Computed values

Q: What does PET-OMat-S (machine-learned potential) give for BaPtGa (space group P213)?
A: The lowest optical-branch frequency at the BZ center (negative for an imaginary mode) is 38.02 cm^-1.

Task: estimate the PET-OMat-S (machine-learned potential) result for Nb2Mo3 (space group C2/m).
Answer: lowest optical-branch frequency at the BZ center (negative for an imaginary mode) 148.9 cm^-1

Q: What does r2SCAN give for MgZr4Zn (space group P4/mmm) (remark: doubtful: it relaxed to a cell whose proportions differ from the given one's by over 8%)?
A: The lowest optical-branch frequency at the BZ center (negative for an imaginary mode) is 79.94 cm^-1.

Task: estimate the MACE-MPA-0 (machine-learned potential) result for AgAsO3 (space group C2/m).
Answer: lowest optical-branch frequency at the BZ center (negative for an imaginary mode) 55.87 cm^-1

Task: estimate the PET-MAD-S 1.6 (machine-learned potential) result for BaIn4Sb2 (space group C2/m).
Answer: lowest optical-branch frequency at the BZ center (negative for an imaginary mode) 26.42 cm^-1

Q: What does PET-OMAD-S (machine-learned potential) give for TiV2 (space group P63/mmc)?
A: The lowest optical-branch frequency at the BZ center (negative for an imaginary mode) is 83.71 cm^-1.

Q: What does EAM (force field) give for TaW2Mo (space group Immm)?
A: The lowest optical-branch frequency at the BZ center (negative for an imaginary mode) is 119.5 cm^-1.

Q: What does PBEsol give for Zr5Ru4Cu (space group P4/mmm)?
A: The lowest optical-branch frequency at the BZ center (negative for an imaginary mode) is 53.37 cm^-1.

Task: estimate the PBEsol result for SrAc2S2H4 (space group I4/mmm).
Answer: lowest optical-branch frequency at the BZ center (negative for an imaginary mode) 58.16 cm^-1

Task: estimate the PBEsol result for Y6GeTe3Se2 (space group C2/m).
Answer: lowest optical-branch frequency at the BZ center (negative for an imaginary mode) 66.80 cm^-1

Q: What does PBEsol give for Ca2Cu2AsSb (space group P-6m2)?
A: The lowest optical-branch frequency at the BZ center (negative for an imaginary mode) is 50.67 cm^-1.

Q: What does PET-OMat-S (machine-learned potential) give for Ag5Cu3 (space group R3m)?
A: The lowest optical-branch frequency at the BZ center (negative for an imaginary mode) is 29.39 cm^-1.